Calculations on a single Au adatom on 3% biaxially tensile-strained Cu(110) with transition-state theory on RPBE with r²SCAN+rVV10's prefactor (remark: not checked against measurements; the prefactor is assumed, and may be tenfold off) yield an atomic exchange rate per path, adatom with surface atom, at 25 °C of 770000 s⁻¹, an atomic exchange rate per path, adatom with surface atom, at 100 °C of 1.4e+07 s⁻¹, an atomic exchange rate per path, adatom with surface atom, at 250 °C of 3.8e+08 s⁻¹ and an atomic exchange rate per path, adatom with surface atom, at 400 °C of 2.3e+09 s⁻¹.